At the r²SCAN+rVV10 level, K2BaO2 (potassium barium oxide) in P-3m1, trigonal shows a D_calc of 3.96 g cm⁻³, an E_hull (compound itself excluded from the hull) of 40 meV per atom and an E_coh of 3.77 eV per atom.

At the PBE level, ThCr2Si2-type Rh2BaAs2 in I4/mmm, tetragonal shows an average volume per atom of 21.7 Å^3/atom.

According to PBEsol, cation-first GaInP2 on +1% strained Ge has a magnitude of the barrier-layer strain εb of 1.30 %.

According to vdW-DF-cx, the (0 0 1) surface plane of Cs2SnO2 (cesium tin oxide) in P21/m, monoclinic has a surface formation energy of 0.20 J m-2.

According to r²SCAN+rVV10, Sr2ScAlO5 (strontium scandium aluminum oxide) in Ima2, orthorhombic has an average volume per atom of 13.6 Å^3/atom.

According to r2SCAN, SrCa2Ti2O7 in I4/mmm has an E_f of -3.39 eV per atom.

At the PBEsol level, Ru: the Ru(0001) surface with 1 F and 2 H added, structure a7214e shows an energy difference ΔE with respect to the starting configuration of -3.73 eV.

According to PET-OMat, on slabs that it relaxed and DFT didn't, LiYS2 in P-3m1 (face: (0 0 1)) has a mean surface energy γ of the equilibrium morphology, with slab geometries optimised by an ML potential alone of 0.42 J m-2, a surface area contribution of the main facet family to the equilibrium morphology (slabs optimised with an ML potential alone) of 44 %, a flatness of the equilibrium crystal shape from slabs relaxed only with a machine-learned interatomic potential of 1.24, an equilibrium morphology elongation from slabs optimized solely with a machine-learned force field of 1, a Wulff shape sphericity from slabs relaxed only with a machine-learned potential of 0.87 and a {001} facet fraction in the Wulff construction (MLIP-relaxed slabs, no DFT relaxation) of 4 %.

According to PBEsol, AlGaAs2 on GaAs at +1% strain, cation first has a magnitude of the barrier-layer strain εb of 0.866 %.

At the PBE level, La3Si5/Si (3/3 Sn in plane 1, doping 3 × 10²⁰ cm⁻³) shows an ideal work of adhesion of 2.41 J m-2.

According to PBEsol, 1.1 µm of AlGaAs2, doped to 1e15 cm⁻³ has a formation energy relative to the binaries of 4.4 meV per atom.

At the r²SCAN+rVV10 level, BaPbO2 (barium lead oxide) in Pbcm, orthorhombic shows a D_calc of 7.41 g cm⁻³, an E_hull (compound itself excluded from the hull) of -38 meV per atom and an E_coh of 4.89 eV per atom.

At the the study of adsorption in HSE06 (starting from r²SCAN+rVV10's structures) level, the (10-10) surface plane of Li3HoCl6 (lithium holmium chloride) in P321, trigonal shows a HSE06 adsorption energy of CO of -0.43 eV.

At the r2SCAN level, a neutral oxygen monovacancy (VO) in ZrBaTeO6 in P312, trigonal shows a change in total supercell magnetisation on introducing a vacancy of 0.00 μ_B.

At the vdW-DF-cx level, GeCl4 in P21/c shows an E_f of -1.06 eV per atom.

According to HSE06, CrVO4-type AlPO4 has a computed VBM–CBM gap of 7.26 eV. Measurements on AlPO4 (phase not stated) find an optical gap of 8.1 eV.